According to r2SCAN+U+rVV10, MnHgKCl5 (#15) has an average net Bader charge per K atom of 0.88 e, an average net Bader charge per Hg atom of 0.97 e, an average net Bader charge per Mn atom of 1.41 e and an average net Bader charge per Cl atom of -0.65 e.
According to r2SCAN meta-GGA, BeTl2GeS4 (#82) has an average net Bader charge per Tl atom of 0.64 e, an average net Bader charge per Be atom of 1.68 e, an average net Bader charge per Ge atom of 1.39 e and an average net Bader charge per S atom of -1.09 e.
At the r2SCAN meta-GGA level, Al4ZnTa (#47) shows an average net Bader charge per Ta atom of -0.63 e, an average net Bader charge per Zn atom of -1.08 e and an average net Bader charge per Al atom of 0.43 e.
At the r2SCAN meta-GGA level, Ni14Y3Ca (#160) shows an average net Bader charge per Ca atom of 1.23 e, an average net Bader charge per Y atom of 1.66 e and an average net Bader charge per Ni atom of -0.44 e.